Calculated properties

With rev-vdW-DF2, we obtain for an ordered monolayer of the thiol C6H5F9S (R-SH → RS* + ½ H2, R = 1H,1H,2H,2H-perfluorohexyl) on bare Cu(100) (2.25 molecules per nm², 1 per cell) (remark: this kind of calculation missed its lab check; without the metal adatoms that real thiolates bind) a height of the monolayer's topmost atom above that of the uncoated surface, excluding hydrogen atoms of 6.9 Å. With rev-vdW-DF2, we obtain for an ordered monolayer of the phosphonic acid C11H26NO3P (R-PO(OH)2 → RPO3H* + H*, R = 11-aminoundecyl, H* on a surface anion) on clean wurtzite ZnO(101̄0) slab (Γ = 2.98 molecules nm⁻², 1/cell) (remark: this kind of calculation missed its lab check) a height of the monolayer's topmost atom above that of the uncoated surface, excluding hydrogen atoms of 11.6 Å. Calculations on an ordered monolayer of the phosphonic acid C6H7O3P (R-PO(OH)2 → RPO3H* + ½ H2, R = phenyl) on pristine (110) facet of Ta (Γ = 3.72 molecules nm⁻², 2/cell) with rev-vdW-DF2 (remark: this kind of calculation missed its lab check; a ring has leant over, and binds through its carbons) yield a height of the monolayer's topmost atom above that of the uncoated surface, excluding hydrogen atoms of 5.3 Å. With rev-vdW-DF2, we obtain for an ordered monolayer of the alkyne C14H26 (R-C≡CH → RCC* + ½ H2, R = dodecyl) on bare Ag(111) (5.56 molecules per nm², 2 per cell) (remark: this kind of calculation missed its lab check) a height of the monolayer's topmost atom above that of the uncoated surface, excluding hydrogen atoms of 17.2 Å.